Calculated properties

tin-doped Hf₀.₅Zr₀.₅O₂, monoclinic P21/c polymorph, 6.25% cation-site doping (in-plane lattice fixed to the polar phase's (111) plane at +2% biaxial strain, most stable orientation of this phase, one Hf₁₅Zr₁₅Sn₂O₆₄ special quasirandom structure) was studied in r²SCAN+rVV10, where its effective coordination number of tin equals 6.6, its d_mean(Sn), bond length equals 2.115 angstrom, its effective coordination number of hafnium equals 6.7, its d_mean(Hf), bond length equals 2.127 angstrom, its effective coordination number of zirconium equals 6.7 and its d_mean(Zr), bond length equals 2.139 angstrom.